## an O vacancy near the interface of SiO2 on Si(001), 1.5 Å into the amorphous SiO2 from interface 2, at a site bonded to 2 Si
hybrid DFT (HSE06) results
remark: one site in one model; shallow levels aren't counted
stable charge state throughout the Si band gap: 0.00 e